Computed values

DFT-HSE06 run on cubic boron nitride (BN) (F4̄3m), complex of a substitutional carbon impurity at the nitrogen site and a nitrogen-site vacancy, charge +1, spin 1/2, about Cs symmetry, nucleus: N with 4 B at 1.56 to 1.57 Å, 6.64 Å from the atom with the most spin finished: nitrogen-14 hyperfine interaction tensor eigenvalue closest to zero = 1.60 MHz, ¹⁴N A-tensor eigenvalue of intermediate magnitude = 1.64 MHz, largest-magnitude principal value of the ¹⁴N hyperfine tensor = 2.55 MHz, core spin-polarisation contribution to the ¹⁴N Fermi contact term = -0.23 MHz